Simulation summary

Compound	Symmetry	Theory	Remark	Result
BaZrBi2	R-3m, no. 166	r2SCAN+rVV10	-	reflectivity at 450 nm 40 %; reflectivity at 550 nm 37 %; reflectivity at 633 nm 36 %; reflectivity at 650 nm 37 %
Tl3VCl7	Cm, no. 8	HSE	-	theoretical bandgap 1.27 eV
Y8CP3Se4	R-3m, no. 166	r²SCAN	-	Y 4d PDOS at EF (states/eV/Y atom) 0.50; C 2p PDOS at EF (states/eV/C atom) 0.076; P 3p PDOS at EF (states/eV/P atom) 0.075; Se 4p PDOS at EF (states/eV/Se atom) 0.074
Ac3Al2MoO9	P-3m1, no. 164	r2SCAN+U	-	electron mass m* in the basal (ab) plane 0.49 m_e; me*[001] 0.46 m_e
NbRhS4	Pmn2_1, no. 31	r2SCAN+rVV10	-	C11 185 GPa; C12 46.6 GPa; C13 16.1 GPa; C22 143 GPa; C23 14.8 GPa; C33 40.7 GPa
Sn3Te2S2	C2/m, no. 12	HSE	-	theoretical fundamental gap including spin–orbit effects 0.00 eV
Zr3Ir2Sn3	P-62m, no. 189	r²SCAN	-	real part ε1 of the complex permittivity for 633 nm light 0.82; imaginary permittivity ε″ at 633 nm 21
La2Ir3AuSn4	P-4m2, no. 115	r²SCAN	-	atomic volume 22.6 Å³/atom
Rb2CuNiCl6	I4/mmm, no. 139	r2SCAN+U shifted to the HSE06 gap	-	RI (long-wavelength limit) 1.96; electronic contribution to the dielectric constant 3.86; index of refraction n for 589 nm light 2.16; optical birefringence (λ → ∞) 0.208; birefringence at a wavelength of 589 nm 0.368; E_onset (direct absorption, α = 1/μm) 2.63 eV
Mg4ZrTa3N8	R-3m	r²SCAN	metallic, and in good metals electrons carry most of the heat	ratio of bulk modulus to shear modulus 1.41; longitudinal sound velocity 7.25 km s⁻¹; vt 4.37 km s⁻¹; average speed of sound 4.83 km s⁻¹; characteristic Debye temperature Θ 655 K; minimum lattice thermal conductivity κ_min 1.8 W/m-K
ZnAl8	I4/mmm, no. 139	r²SCAN	-	G-modulus 46.2 GPa; elastic modulus 119 GPa; Poisson coefficient 0.29; crystal density 3.29 g cm⁻³; bulk modulus of elasticity 92.8 GPa; AU 0.02
MgCoMn3O8	R-3m, no. 166	r2SCAN+U	-	Co quadrupolar coupling magnitude 99.9 MHz; maximum cobalt nuclear quadrupole resonance (NQR) frequency 19.8 MHz; manganese electric field gradient (Vzz) 3.17 ×10²¹ V/m²; ηQ(Mn) 0.41; Mn quadrupolar coupling magnitude 25.3 MHz; maximum manganese nuclear quadrupole resonance (NQR) frequency 7.36 MHz